Computed values

| Compound | Space group | Functional | ε′(633 nm) | Imaginary part of the dielectric constant at a wavelength of 633 nm |
|---|---|---|---|---|
| FePdGa2 | P4/mmm | r²SCAN | 3.0 | 26 |
| Y6Mg23Pt | Fm-3m | r²SCAN | -13 | 20 |